Computed values

Co2CaSi3 in Cmcm, orthorhombic | r²SCAN | unscreened plasma energy of the conduction electrons 3.37 eV | minimum unscreened plasma energy over polarizations 3.13 eV | first (lowest) plasmon energy 17.96 eV | solar absorptivity of the opaque material 48 % | T_lum (film thickness 10 nm) 30 % | width of the energy range where the principal components of Re ε differ in sign 0.00 eV
BaMgIrAl2 in P4/mmm | r²SCAN | unscreened plasma energy of the conduction electrons 2.60 eV | minimum unscreened plasma energy over polarizations 2.46 eV | first (lowest) plasmon energy 11.80 eV | solar absorptivity of the opaque material 59 % | T_lum (film thickness 10 nm) 27 % | width of the energy range where the principal components of Re ε differ in sign 0.00 eV